We ran r²SCAN on a Ga atom (bonded to 4 O; 3.54 Å from the defect) at an O vacancy holding one H (charge -1; as H on metal; the missing O was bonded to 1 In, 1 Ga and 2 Zn; nearest metals Zn at 1.8 Å, In at 2.0 Å, Ga at 2.2 Å, Zn at 2.3 Å and In at 3.4 Å) in a-InGaZnO4 (cooling rate 270 K/ps) (remark: not checked against measurements; a learned potential made the glass; it may ionize in a larger cell; metals trap two of the electrons, and in HSE06 such forms are almost never as stable as charge +1; includes a lasting rearrangement of the glass; without the cell's charged background, about 0.2 eV higher per unit of positive charge; with the core hole its sign may differ) and found that its initial-state Ga 1s core-level binding energy shift relative to the Ga average in the defect-free film is -0.39 eV and its initial-state Ga 1s core-level shift (CLS) from the same atom's binding energy in the pristine structure is -0.42 eV.